Calculated properties

Formula  Space group  Method  Remark  Heat of formation [eV atom⁻¹]
Se4Tl2Zn  #82  DFT-PBEsol  -  -0.3
Ag2PbTiS2Se2  C2  WC  doubtful: it includes the strain energy of another functional's geometry  -0.5